Calculated properties

Crystal; Case; Functional; Remark; Result
molecule of O2 occupying an interstice in an amorphous oxide of Ga and Zn in the atomic ratio 1:5; charge 0, as a triplet O2 molecule, with O bonded to Zn at 2.49 Å, and O bonded to no metal; r2SCAN; a learned potential made the glass; "O–O bond distance 1.211 Å; wavenumber of the highest harmonic normal mode of the defect in a frozen host 1545 cm-1; Bader charge averaged over those O atoms -0.06 e"
NH2 adsorbed on TiN(111) terminated by a complete O layer on the sites of the next N layer; molecularly adsorbed at 1.08 per nm²; r2SCAN+rVV10; "not checked against measurements; an idealized termination; a bond of the surface opens"; binding energy to the surface (negative if bound) -2.83 eV
amorphous indium gallium zinc oxide with an atomic ratio of In:Ga:Zn = 4:2:3; "In atom (with a share of the trapped electrons; neighbours O at 2.13, 2.18, 2.19 and 2.32 Å; nearest metal In at 2.72 Å; 3.2 Å from the defect) at interstitial H (charge -1; as a hydroxyl; nearest metals Zn at 2.4 Å, Ga at 2.5 Å, Zn at 3.0 Å, In at 3.2 Å and Ga at 3.3 Å)"; HSE06 on r2SCAN geometries; "such values missed their lab check, which had only other elements; a learned potential made the glass; it may ionize in a larger cell; metals trap two of the electrons, and in HSE06 such forms are almost never as stable as charge +1; includes a lasting rearrangement of the glass"; "¹¹⁵In quadrupole coupling C_Q (eQV_zz/h) 369 MHz; quadrupolar asymmetry parameter ηQ 0.83"
amorphous InGaZnO4; "hydroxyl's O at interstitial H (charge -1; with two electrons trapped on metals)"; LAK ΔSCF on r2SCAN geometries; "a learned potential made the glass; some sites may ionize in a larger cell; some sites aren't minima in HSE06; most sites include a lasting rearrangement of the glass; most sites are probably less stable than at charge +1"; 1σ width of the O 1s core-level shift (CLS) distribution for 63 sites 0.47 eV
clean MgO(100) surface; "surface O atom (bonded to H and 5 Mg; donating an H bond to Cl; 0.1 Å above the adsorbate-free surface's top heavy atom) beside reacted HCl (split into Cl (on Mg) and H (on O)), adsorbed at an areal density of 0.71/nm²"; r2SCAN on r2SCAN+rVV10 geometries; other products may be lower; "net Bader charge of the oxygen atom in the ground state -1.58 e; Q_Bader of O (final state, incl. core-hole charge) -0.96 e"
excess W atom in non-crystalline Ti38B25N37; optimized from starting points in the largest free-volume pockets, avg. over sites; r2SCAN; a learned potential made the glass; "atoms-in-molecules (AIM) charge on W in its relaxed site 0.93 e; Bader volume of W at rest 15.0 Å3; local magnetic moment of W in the relaxed position 0.0 μ_B; dNN of W at its relaxed site 2.06 Å"
a-HfO2 functionalized with OH at 6.7 groups/nm²; "N atom (in C6H18HfN3; bonded to 2 C and Hf, and to Hf of the surface) of the adsorbed product of the step O-H* + Hf(NMe2)4 → O-Hf(NMe2)3* + HNMe2, adsorbed at an areal density of 0.84/nm²"; r2SCAN+rVV10; "one small patch, and a learned potential made the glass; the product may have lower forms"; "smallest bonded N–C distance 1.46 Å; d_max(N–C) 1.47 Å; N–Hf bond length 2.25 Å; nitrogen–hafnium bond distance to the surface 2.29 Å; Δz above the uppermost heavy atom of the adsorbate-free surface -0.8 Å"
bond scission in CH3CH2CH2* yielding CH3CH2CH* + H* on Si-terminated HfSi(210) (axes chosen so that b < c < a); -; rev-vdW-DF2; -; "TS C···H distance (bond cleavage) 1.62 Å; transition-state imaginary-mode wavenumber with immobile slab atoms, sign dropped 834 cm-1; net Bader charge of the adsorbate at the transition state -1.22 e; zero-point vibrational energy correction to the forward reaction barrier -0.16 eV"
wurtzite AlN alloyed with Lu at 16.7% of the cation sites; (0001) layer biaxially strained by -3%, one quasi-random Al40Lu8N48 structure, one polar domain; LDA; not checked against measurements; "elastic constant C11 363 GPa; elastic constant C12 175 GPa; elastic constant C13 135 GPa; elastic constant C33 355 GPa; elastic constant C44 79 GPa"
bare (111) face of copper; "reaction HfCp(NMe2)3 → Hf(C5H5)(NMe2)2* + NMe2* (HfCp(NMe2)3 = (cyclopentadienyl)tris(dimethylamido)hafnium) at a full inhibitor layer of 1,2,4-triazole (bound by triazole → C2H2N3* + ½ H2; 5.4 per nm²), A = 1.48 nm², P = 10 Pa"; transition-state theory on rev-vdW-DF2//r2SCAN+rVV10; "not checked against measurements; a lower path may exist; an unconfirmed saddle; the inhibitors move aside, over an unknown barrier; with estimated vibrations"; "base-10 logarithm of the per-site net rate in s⁻¹ at 150 °C, assuming no competing reactions -21.4; base-10 logarithm of the per-site net rate in s⁻¹ at 250 °C, assuming no competing reactions -18.3; base-10 logarithm of the per-site net rate in s⁻¹ at 350 °C, assuming no competing reactions -16.2"
gas-phase ion-pair formation e⁻ + MoEtCl → MoEt⁺ (rearranged) + Cl⁻ + e⁻; -; CCSD(T)//ωB97X-D3(BJ); not checked against measurements; thermodynamic threshold energy at 0 K 7.55 eV
bare (110) face of tungsten; "reaction Hf(NMe2)4 → Hf(NMe2)3* + NMe2* (Hf(NMe2)4 = tetrakis(dimethylamido)hafnium) at a full inhibitor layer of 3-hexyne (bound by hexyne → C6H9* + ½ H2; 3.4 per nm²), supercell area of 1.48 nm²"; optB88-vdW//r2SCAN+rVV10; "not checked against measurements; from a constrained structure, not a true saddle"; "ΔE‡ relative to the separated reactants 2.89 eV; ETS − EIS, with the adsorbed state as initial state (IS) 3.80 eV; shift of the transition-state energy by the inhibitor, inhibited less uninhibited surface, each at its best site 5.85 eV"
isolated Cr atom on defective free-standing ML 1T-PtS2 (one V_S, upper S sublayer); -; rev-vdW-DF2 on r2SCAN+rVV10 geometries; "the same calculation in r2SCAN+rVV10 missed its lab check; a lower state that displaces an atom of the sheet isn't counted"; "binding energy at the most stable site, relative to the free atom (positive = bound) 3.21 eV; energy change from an adatom on the pristine sheet to the most stable site -1.33 eV"
Zn-decorated (10-13)[1-210] symmetric tilt grain boundary in hcp Ru; Ru-site substitution, solute areal density 2.25 nm⁻²; LAK + Landauer transport; "the same calculation in r2SCAN missed its lab check on pure metals' clean boundaries; may not be converged"; "solute-induced increase in specific grain boundary resistance 0.141 fΩ m²; area-specific resistance 0.460 fΩ m²; average electron reflection coefficient 44.8 %; area-normalized Landauer conductance 0.9736 ×10¹⁵ S/m²"
Ce-doped polar orthorhombic Hf0.5Zr0.5O2 (Pca2₁) with Ce on 6.25% of cation sites; film orientation (111), biaxial strain +1%, one Hf15Zr15Ce2O64 SQS, switching path: uniform, via tetragonal; r2SCAN+rVV10; not checked against measurements; "polarization reversal barrier 46.2 meV per formula unit; ΔE between final and initial polarization states, E_final − E_initial, with dopants kept on their original sites -0.4 meV per formula unit; Ps along c (ΔP/2) 48.9 μC/cm²; OOP spontaneous polarization 28.2 μC/cm²"
gas-phase conversion of Ni(CH2CHCH2)2 to Ni(CH2CHCH2)(SiH3) via silylation by Si2H6 with release of SiH3CH2CHCH2; -; ωB97X-D3(BJ); -; "reacting Ni-C bond length in reactant 1 1.97 Å; Mayer bond order of the first reactant's reacting nickel–carbon bond 1.75; net charge on the Ni atom in reactant 1 by Hirshfeld partitioning 0.10 e; bond length r(Si–Si) for the reacting bond of reactant 2 2.33 Å; Si-Si Mayer bond order (reacting bond, second reactant) 0.95; Hirshfeld charge of the reacting Si atom in the second reactant 0.2 e"